Simulation summary

- SiO2 on 4H-SiC(1-100), Si atom (bonded to 4 O at 1.58 to 1.81 Å; 3.9 Å from the defect's centre; 3.0 Å into the amorphous SiO2 from the interface) at an O vacancy (charge +1; spin moment 1 μB; 4.6 Å into the amorphous SiO2 from the interface) in a stack: r2SCAN ΔSCF on HSE06 geometries (remark: atoms' shifts narrowly missed their lab check; one small model of the interface; the mean of any spin-split line; atoms move off their sites; the frozen core made Si's shifts 12% too large in test molecules; not converged with the cell's size) Si 2p core-level shift relative to the same atom in the defect-free structure 0.80 eV
- thermal ALD of TiSi2 on Si/Ti-terminated C54-TiSi2(131) (axes a < b < c) from Ti(N(CH3)2)4, then SiH3CH3, doses: 10 Pa for 2 s then 100 Pa for 10 s, with 5 s purges: a mean-field microkinetic model on r2SCAN+rVV10//rev-vdW-DF2 (worse than guessing on published processes) (remark: this model missed its lab check; the model has no sink for the precursor's carbon, so any that stays limits growth; saturation is unsure, as dense layers rebuild the surface; no growth of TiSi2, with solid SiC favoured; that may be false, as this functional puts deposition too far uphill) net Si GPC at 100 °C 0.00 atoms/nm², net Ti GPC at 100 °C 0.00 atoms/nm², net Si GPC at 400 °C 0.00 atoms/nm², net Ti GPC at 400 °C 0.00 atoms/nm²
- gas-phase dissociative electron attachment e⁻ + W(CO)5(PMe3) → W(CO)5⁻ + PMe3: B2GP-PLYP-D3(BJ)//ωB97X-D3(BJ) (remark: not checked against measurements) thermochemical onset at 0 K 0.40 eV
- zinc-doped InAlP2 (P-4m2) with [Zn_In] = 1.4×10²¹ cm⁻³ (12.5% of that sublattice), ordered alloy, periodic array of neutral dopants, at the undoped r2SCAN lattice, no spin-orbit coupling: DFT (r2SCAN) (remark: the same calculation in HSE06 missed its lab check) optical m* for p-type carriers 0.695 m_0, unscreened free-carrier plasma energy 1.64 eV
- clean nickel (111) surface, reaction N2H4 → NHNH2* + H* (dissociative adsorption), 0.83 nm² cell: transition-state theory on RPBE//r2SCAN+rVV10 (remark: r2SCAN+rVV10 missed its lab check on barriers) log10 of the reaction rate per free site in s⁻¹ from the gas at 1 Torr and 300 °C -4.9, log10 of the reaction rate per free site in s⁻¹ from the gas at 1 Torr and 400 °C -4.0, log10 of the rate constant in s⁻¹ from the adsorbed state at 100 °C 0.0, log10 of the rate constant in s⁻¹ from the adsorbed state at 200 °C 2.8, log10 of the rate constant in s⁻¹ from the adsorbed state at 300 °C 4.5, log10 of the rate constant in s⁻¹ from the adsorbed state at 400 °C 5.8
- bare molybdenum (110) substrate, band of the rock of CH2 bonded to C and Ru (mixed with the rock of CH3 bonded to C; the lower in wavenumber of 2 such; one mode per cell) at the reacting site after the step Ru(dmbd)(CO)3 → Ru(dmbd)(CO)2* + CO* (dmbd = 2,3-dimethylbutadiene), 1.1 nm² cell: rev-vdW-DF2 (remark: such values missed their lab check in r2SCAN+rVV10; the product may have lower forms) harmonic normal-mode frequency 968 cm-1
- monoclinic hafnium dioxide [#14], copper at an interstitial site adjacent to a calcium dopant on a hafnium site, charge +2, spin 1/2, about C1 symmetry, nucleus: Hf with 7 O at 2.05 to 2.21 Å, 3.54 Å from the atom with the most spin, mean of 2 alike: DD-PBE0 on HSE06 geometries (remark: the isotropic part lacks core polarization) Hf-177 isotropic HFCC -9.56 MHz, ¹⁷⁷Hf dipolar HFC A_dip (A∥ = A_iso + 2A_dip) 0.47 MHz
- decomposition of chemisorbed or physisorbed CH3CH to surface-bound CH2CH and H on Hf/N-terminated HfN(100): harmonic transition-state theory on optB88-vdW//rev-vdW-DF2 (remark: the same calculation in rev-vdW-DF2 missed its lab check on barriers) log10 of the forward rate constant in s⁻¹ at 200 °C 7.4, log10 of the forward rate constant in s⁻¹ at 300 °C 8.3, log10 of the forward rate constant in s⁻¹ at 400 °C 8.9, log10 of the reverse rate constant in s⁻¹ at 300 °C, per site at unit coverages 4.7
- zirconium orthosilicate (ZrSiO4) [#141], lanthanum dopant on a zirconium site adjacent to a lanthanum dopant on a zirconium site, charge +2, spin 2, about C2 symmetry, nucleus: O with 1 Si at 1.65 Å and 2 Zr at 2.20 to 2.30 Å, 2.3 Å from the atom with the most spin, mean of 2 alike: DD-PBE0 on HSE06 geometries (remark: the defect's images may have set the spin's place) isotropic ¹⁷O HFCC -11.4 MHz, ¹⁷O anisotropic HFCC A_aniso (A∥ = A_iso + 2A_aniso) -11.8 MHz, e²qQ/h for ¹⁷O 3.50 MHz, spin-up minus spin-down electron count in the atom's Voronoi cell 0.281 electrons
- vacuum-separated ZrO2 (-111) slab containing 6 cation layers and constructed from the monoclinic structure (space group P21/c), with 2 H2O taken up on each face, doped with 2 Y for Zr and 1 O vacancy per 44 Å² cell, dopants in the second cation layer: LDA on r2SCAN+rVV10 geometries (remark: not checked against measurements; sensitive to the arrangement of H) dopant-induced shift in the vacuum-level step ΔE_vac (dopant side minus far side) -0.39 eV
- cyclopentadiene adsorbed on Al-terminated Ni2Al3(10-11): optB88-vdW//rev-vdW-DF2 (remark: the same calculation in rev-vdW-DF2 missed its lab check) adsorbate binding energy (negative = attractive) -2.02 eV, reaction energy of formation from gaseous CH4 and gaseous H2 3.95 eV
- Ta [Im-3m], Ti migration by the vacancy mechanism, path: the lowest for long-range travel, on Ta's site, paired with a vacancy of Ta: DFT (r2SCAN) (remark: a rival form or path lies close; the same calculation in PBEsol missed its lab check) volume of migration, defined as +∂E_m/∂p -0.3 Å^3, dE_m/dε for in-plane biaxial strain, (110) plane (ε > 0 in tension, min. over orientations) -30 meV/%, highest slope of migration energy vs. tensile biaxial strain in the (110) plane among hop orientations 39 meV/%, min. dE_m/dε over orientations (uniaxial stress ∥ [100], tensile ε > 0) 1 meV/%, max. dE_m/dε over orientations (uniaxial stress ∥ [100], tensile ε > 0) 1 meV/%
- Cr adatom on a freestanding 1T-phase HfS2 monolayer: dielectric-dependent range-separated hybrid r2SCAN (remark: such values missed their lab check) (1-/0) charge transition level above the VBM 2.65 eV, (1-/0) charge transition level below the CBM 0.41 eV, ε(0/-1) − E_vac -4.85 eV
- w-ZnO with 8.33% Se on the anion sublattice, stress-free, Zn48O44Se4 cell, uniform polarization reversal through the layered hexagonal structure: r2SCAN+rVV10 (remark: not checked against measurements) polarisation switching barrier 173.7 meV per formula unit, energy difference between the reversed and initial states at fixed dopant positions 0.0 meV per formula unit, P_s along c (ΔP/2) 81.8 μC/cm2
- amorphous In-Zn-O with In:Zn = 1:2, O atom (neighbours Zn at 1.92 Å (which has 4 O), Zn at 1.98 Å (5 O), In at 2.07 Å (6 O)), defect-free, quenched sample 3, 1 eV broadening, energy scale calibrated to ZnO's measured peak: r2SCAN with half a core hole (remark: such values missed their lab check; a learned potential made the glass) oxygen K-edge XAS onset (0.25 Mb cross-section threshold) 531.48 eV, centre of gravity of the oxygen K-edge X-ray absorption spectrum over 528–548 eV 538.55 eV, O K-edge NEXAFS peak position (1st of 3) 533.6 eV, absorption peak position E_peak at the O K edge (peak 2 of 3) 538.6 eV, position of the 3rd of 3 oxygen K-edge X-ray absorption peaks 544.0 eV
- initially bare (110)-oriented rutile SnO2 after a surface uptake of 7.0 × 10¹⁴ HF/cm², removal of one surface atom as SnF4(g), 1.29 nm² cell: rev-vdW-DF2//r2SCAN+rVV10 (remark: not checked against measurements; an upper bound; sensitive to the slab's thickness) ΔE_removal at the most favorable site found, with any ligands drawn from the surface 4.18 eV
- α-gallium(III) nitride, sulfur dopant on a nitrogen site adjacent to a fluorine dopant on a nitrogen site, in its lowest form at each charge: DFT (r2SCAN) (remark: not checked against measurements) lowest principal value of the defect elastic dipole, q = +1, Fermi energy at the valence-band maximum (expansion positive) 14.8 eV, P_2 (principal elastic dipole components ordered P_1 ≤ P_2 ≤ P_3, positive = expansive), q = +1, E_F = E_VBM 23.4 eV, maximum principal elastic dipole, charge +1, E_F − E_VBM = 0 (positive for expansion) 30.3 eV
- amorphous In-Zn-O with In:Zn = 1:5, O atom (bonded to 4 Zn; 3.50 Å from the defect) at an O vacancy (charge +2; the missing O was bonded to 4 Zn; nearest metals Zn at 1.9 Å, Zn at 1.9 Å, Zn at 2.1 Å, Zn at 2.3 Å and Zn at 3.4 Å): DFT (r2SCAN) (remark: not checked against measurements; a learned potential made the glass; includes a lasting rearrangement of the glass; without the cell's charged background, about 0.2 eV higher per unit of positive charge; with the core hole its sign may differ) initial-state O 1s binding energy relative to the average for oxygen in the defect-free film 0.04 eV, initial-state O 1s core-level binding energy shift relative to the same atom in the defect-free structure -0.01 eV
- 2H-WSe2 (P63/mmc) with Cl on 2.08% of the Se sites (6.7×10²⁰ cm⁻³), bulk layered crystal, periodic array of neutral dopants, at the undoped r2SCAN+rVV10 lattice, no spin-orbit coupling: r2SCAN on r2SCAN+rVV10 geometries (remark: not checked against measurements) host-core-aligned shift of the valence band maximum (VBM) with doping -0.026 eV, Bloch character retained by the valence band edge 99 %, Cl share of the VB edge 0.2 %, conduction-band shift ΔE_c relative to the undoped crystal, aligned at the host cores -0.060 eV, spectral weight retained by the conduction band edge 95 %, projection of the CBM state onto Cl 1.6 %
- an O vacancy in amorphous In-Ti oxide (In:Ti = 5:1): DD-PBE0 (remark: a learned potential made the glass; not checked against measurements) σ(E_m,min) over sites, single vacancy hop, q = +2 0.34 eV
- gas-phase ion-pair formation e⁻ + W(CO)4(NCMe) → W(CO)4⁻ + MeCN⁺ + e⁻, NCMe: acetonitrile: ωB97M-V//ωB97X-D3(BJ) (remark: not checked against measurements) thermochemical onset at 0 K 11.67 eV
- 3C-silicon carbide, silicon vacancy adjacent to a carbon antisite on the silicon site, 3C polytype, charge -1, spin 3/2, about Cs symmetry, nucleus: Si with 4 C at 1.83 to 1.94 Å, 3.51 Å from the atom with the most spin, mean of 2 alike: hybrid DFT (HSE06) spin-up minus spin-down electron count in the atom's Voronoi cell 0.007 electrons, s-orbital spin population in the atom's PAW sphere -0.003 electrons, N_p↑ − N_p↓ in the atom's PAW sphere -0.006 electrons, d-orbital spin population in the atom's PAW sphere 0.009 electrons
- gaseous Hf(OMe)4(NCMe), name: (acetonitrile)tetramethoxohafnium: ωB97M-V//ωB97X-D3(BJ) (remark: not checked against measurements; the ion may have a lower form) EA (adiabatic) 0.26 eV
- hfac ligand loss from adsorbed Al(hfac)(CH3), giving Al(CH3)* + hfac* on Rh(100), hfac: hexafluoroacetylacetonate: optB88-vdW//rev-vdW-DF2 (remark: the same calculation in rev-vdW-DF2 missed its lab check) activation energy (E_a) relative to the adsorbed reactant state 1.15 eV
- substitutional Bi on the Ta site in amorphous Ta4N, mean over sites: RPBE on r2SCAN geometries (remark: not checked against measurements; a learned potential made the glass) E_sub (vs. bulk Bi and bulk Ta) 2.10 eV
- α-quartz silicon dioxide [#154], sodium at an interstitial site adjacent to a tin dopant on a silicon site, in its lowest form at each charge: DD-r2SCAN (remark: the supercell may bias an open shell's anisotropy; depends on the cell's size; not checked against measurements) slope of the defect formation energy versus biaxial strain in the (001) plane (tensile positive) for charge state 0 -154 meV/%, strain derivative of the defect formation energy for uniaxial stress along [100] (tensile strain positive), charge state 0, minimum over defect orientations -113 meV/%, highest slope of formation energy vs. tensile strain among defect orientations, uniaxial stress along [100], charge 0 -31 meV/%
- otherwise H-passivated Ge(001)-2×1 surface, reaction SiH2Cl2(g) → SiH2Cl* + Cl* (dissociative adsorption; SiH2Cl goes to the Ge atom and Cl to the Ga atom) at the two atoms of one dimer (bare Ge and bare Ga), 2.56 nm² cell: r2SCAN+rVV10 (remark: this method missed its lab check on barriers) E_a from the adsorbed state 0.55 eV, transition-state energy relative to the separated reactants 0.04 eV, reverse activation energy 1.23 eV, overall reaction barrier, maximum energy rise from any state to a subsequent state 0.55 eV
- hydroxylated α-Al2O3(0001), with 15.3 bridging OH per nm², reaction O-H* + VOCl3 → O-VOCl2* + HCl (first ligand exchange), 1.37 nm² cell: ωB97M-V//r2SCAN+rVV10 (remark: r2SCAN+rVV10 missed its lab check on barriers; a higher saddle may lie on the way; the saddle covers only a later part of the step; the saddle covers only part of the step) activation energy of the reverse reaction starting from the adsorbed products 0.35 eV
- near-interface Si dangling bond with one Ge and two Si back-bonds under HfO2/SiO2 on Si-strained Si0.75Ge0.25(001), 0.4 Å into the Si0.75Ge0.25 from interface 1, the upper (001) face of Si0.75Ge0.25 against SiO2, total charge -1, reaction: Si-H → H in one of that atom's back bonds: DFT (r2SCAN) (remark: one path at one site in one model; the bonds that change differ from those named; only H's modes are counted; the same calculation in HSE06 missed its lab check) ZPE correction to E_a,fwd with ordinary hydrogen (protium) -0.046 eV, ZPE correction to E_a,fwd with D in place of H -0.033 eV, ZPE correction to the reverse activation energy (H) -0.033 eV, ΔZPE‡_rev (D) -0.023 eV, ZPE(final state) − ZPE(initial state), H isotope -0.013 eV, ZPE correction to the reaction energy (D) -0.009 eV
- argutite (germanium oxide), gallium dopant on a germanium site, net spin 1 μB at charge 0 and 0 μB at charge -1: HISS mass-weighted displacement ΔQ between charge states 0 and -1 2.48 amu^½ Å, largest shift in atomic position between the relaxed 0 and -1 charge states 0.19 Å
- one additional N atom incorporated in an amorphous Ru70Ta30 matrix, mean over cells, without zero-point energy: PBEsol on rescaled r2SCAN geometries (remark: not checked against measurements; for H in metallic glasses such barriers are mostly above the measured ones; a learned potential made the glass) energy barrier to permeation per permeating atom measured from gas-phase N2 0.26 eV
- amorphous-phase LaAlO3, reaction La-O + HBr → La-Br + H-O of one molecule with one La-O bond, at one 2.79 Å bond picked for a low transition state, with the attacked La bonded to 6 O, and the leaving O to 4 La at angles of 87°, 127° and 130° to the bond: r2SCAN+rVV10 (remark: this method missed its lab check on reaction energies; a learned potential made the glass; other bonds change too; the search is unsure in glasses with a metal; the molecule falls apart with no barrier; the attacked bond doesn't fully break) ΔG_rxn (25 °C, each gas at 1 bar) -0.42 eV, ΔG_rxn (400 °C, each gas at 1 bar) 0.18 eV, ΔG_rxn (900 °C, each gas at 1 bar) 0.97 eV